DFT results

With PBEsol, we obtain for the (010) surface of Mg6InGa5 (space group C2/m) (12.9 Å film) (remark: doubtful) a D(E) averaged from about 0.2 eV below to about 0.2 eV above E_F of 0.396 states/eV per atom.
With LDA, we obtain for a (10-10) slab of Al2CGa (space group P63/mmc) (5.3 Å film) a D(E) averaged from about 0.2 eV below to about 0.2 eV above E_F of 0.378 states/eV per atom.
With HISS, we obtain for In3Se4 (space group R-3m) a D(E) averaged from about 0.2 eV below to about 0.2 eV above E_F of 0.135 states/eV per atom.
With r²SCAN, we obtain for the (10-10) surface of SrLa2 (space group P-3m1) (16.4 Å film) a D(E) averaged from about 0.2 eV below to about 0.2 eV above E_F of 1.442 states/eV per atom.
With r²SCAN+SOC, we obtain for a (100) slab of CuPtZr4 (space group I422) (10.0 Å film) a D(E) averaged from about 0.2 eV below to about 0.2 eV above E_F of 1.159 states/eV per atom.
Calculations on a (100) slab of CaCuP2 (about 10 Å thick (on the ordered crystal's own axes)) with TASK (remark: doubtful) yield a D(E) averaged from about 0.2 eV below to about 0.2 eV above E_F of 0.320 states/eV per atom.
With v2-sregTM, we obtain for a (110) slab of Heusler Au2InY (9.7 Å film) a D(E) averaged from about 0.2 eV below to about 0.2 eV above E_F of 0.575 states/eV per atom.
With PBEsol, we obtain for CGe3 (space group R-3m) a D(E) averaged from about 0.2 eV below to about 0.2 eV above E_F of 0.100 states/eV per atom, a shear modulus (VRH average) of 54.05 GPa, a Young's modulus E in the Hill approximation of 135.8 GPa, a C11 of 153.3 GPa, a C12 of 55.65 GPa and a C13 of 50.60 GPa.
With BLYP, we obtain for a (100) slab of Au2GaLaSi (space group P4/nmm) (8.7 Å film) a D(E) averaged from about 0.2 eV below to about 0.2 eV above E_F of 0.589 states/eV per atom.
Calculations on a (101) slab of Co2Se2Tl (space group I4/mmm) (3.6 Å film) with BEEF-vdW yield a D(E) averaged from about 0.2 eV below to about 0.2 eV above E_F of 0.901 states/eV per atom.
With r²SCAN, we obtain for a (110) slab of Ag3Al2Cu (space group P4mm) (8.6 Å film) a D(E) averaged from about 0.2 eV below to about 0.2 eV above E_F of 0.294 states/eV per atom.
With HSE06, we obtain for a (010) slab of SnTa5 (space group Cmmm) (20.5 Å film) a D(E) averaged from about 0.2 eV below to about 0.2 eV above E_F of 0.560 states/eV per atom.
Calculations on a (100) slab of IrTi4Zr (space group C2/m) (16.1 Å film) with rev-vdW-DF2 yield a D(E) averaged from about 0.2 eV below to about 0.2 eV above E_F of 1.250 states/eV per atom.
With HSE06, we obtain for a (10-10) slab of CoFeSi (space group P-62m) (5.1 Å film) a D(E) averaged from about 0.2 eV below to about 0.2 eV above E_F of 0.316 states/eV per atom, a spin polarisation of the electronic states near the Fermi level of -6.39 % and a largest atomic spin magnetic moment of 3.037 μB.
Calculations on a (101) slab of Sb3Ti5 (space group I4/mcm) (7.2 Å film) with HSE06 yield a D(E) averaged from about 0.2 eV below to about 0.2 eV above E_F of 0.509 states/eV per atom.
Calculations on a (100) slab of Au2BiSn (space group Pmmn) (4.4 Å film) with HSE06 yield a D(E) averaged from about 0.2 eV below to about 0.2 eV above E_F of 0.355 states/eV per atom.
With r²SCAN, we obtain for a (110) slab of CrRh (space group P4/mmm) (5.5 Å film) a D(E) averaged from about 0.2 eV below to about 0.2 eV above E_F of 1.267 states/eV per atom, a spin polarisation of the electronic states near the Fermi level of 50.87 % and a largest atomic spin magnetic moment of 3.592 μB.
With r²SCAN, we obtain for the (100) surface of NbCo5 (space group Cmmm) (3.6 Å film) a D(E) averaged from about 0.2 eV below to about 0.2 eV above E_F of 0.830 states/eV per atom, a spin polarisation of the electronic states near the Fermi level of -28.46 % and a largest atomic spin magnetic moment of 1.919 μB.
With r²SCAN+D3(BJ)-ATM, we obtain for a (001) slab of PRhTa (space group Pnma) (3.6 Å film) a D(E) averaged from about 0.2 eV below to about 0.2 eV above E_F of 0.761 states/eV per atom.
With HSE06, we obtain for CaMnSb2 (space group P4/nmm) (remark: not the ground state) a D(E) averaged from about 0.2 eV below to about 0.2 eV above E_F of 0.325 states/eV per atom, a spin polarisation of the electronic states near the Fermi level of 0.43 % and a largest atomic spin magnetic moment of 4.285 μB.
Calculations on FeInZr2 (space group P4/mmm) with rMS-RPBEl yield a D(E) averaged from about 0.2 eV below to about 0.2 eV above E_F of 0.616 states/eV per atom, a spin polarisation of the electronic states near the Fermi level of 23.53 % and a largest atomic spin magnetic moment of 1.414 μB.
With mBEEF, we obtain for NbRu2Fe (space group P4/mmm) a D(E) averaged from about 0.2 eV below to about 0.2 eV above E_F of 0.548 states/eV per atom, a ⟨v_F⟩ of 3.945 10⁵ m/s, a spin polarisation of the electronic states near the Fermi level of -48.90 % and a largest atomic spin magnetic moment of 3.354 μB.
With r²SCAN, we obtain for a (110) slab of CuHfTi (space group I4mm) (6.4 Å film) a D(E) averaged from about 0.2 eV below to about 0.2 eV above E_F of 1.355 states/eV per atom.
Calculations on the (0001) surface of TaRu3 (space group P63/mmc) (6.5 Å film) with v2-sregTM yield a D(E) averaged from about 0.2 eV below to about 0.2 eV above E_F of 1.161 states/eV per atom.
With HSE06, we obtain for a (100) slab of CaCoP2Rh (space group I-4m2) (5.8 Å film) a D(E) averaged from about 0.2 eV below to about 0.2 eV above E_F of 0.176 states/eV per atom and a largest atomic spin magnetic moment of 1.290 μB.
With PBEsol, we obtain for a (10-10) slab of Bi2La6Zn (space group P-62m) (15.0 Å film) a D(E) averaged from about 0.2 eV below to about 0.2 eV above E_F of 1.547 states/eV per atom.
With r²SCAN+rVV10, we obtain for a two-dimensional structure of PdTa2Te6 (space group C2/m) (2 layers) a D(E) averaged from about 0.2 eV below to about 0.2 eV above E_F of 0.239 states/eV per atom.
Calculations on the (100) surface of Pt2ZnGa2 (space group P4/mbm) (6.9 Å film) with HSE06 yield a D(E) averaged from about 0.2 eV below to about 0.2 eV above E_F of 0.233 states/eV per atom.
With HSE06, we obtain for a (110) slab of AuNiSb (space group F-43m) (8.5 Å film) a D(E) averaged from about 0.2 eV below to about 0.2 eV above E_F of 0.387 states/eV per atom.
With HISS, we obtain for Au2Zn4Zr3 (space group C2/m) a D(E) averaged from about 0.2 eV below to about 0.2 eV above E_F of 0.529 states/eV per atom.
Calculations on Mo2ReSSe5 (space group Cm) with HSE06+D3(BJ) yield a D(E) averaged from about 0.2 eV below to about 0.2 eV above E_F of 0.389 states/eV per atom.
With r²SCAN, we obtain for the (001) surface of Y5Ir2 (space group C2/c) (10.6 Å film) a D(E) averaged from about 0.2 eV below to about 0.2 eV above E_F of 0.955 states/eV per atom.